Computed values

Compound  Symmetry  System  Functional  Magnetic moment [μ_B/atom]
tetragonal barium manganese arsenide (BaMn2As2)  I4/mmm  -  DFT-LDA  0.00
orthorhombic Cr3GeO8  Pmmm  at the lattice parameters of Cr3SiO8  DFT-LDA  0.50